formula, space group, theory, shear modulus [GPa], Young's modulus [GPa]
tetragonal Ti-Fe-Ru compound Ti5Fe4Ru, P4/m, r2SCAN, 115, 291
orthorhombic CaV2O5 (calcium vanadium oxide), Pmmn, r²SCAN+U, 49, 122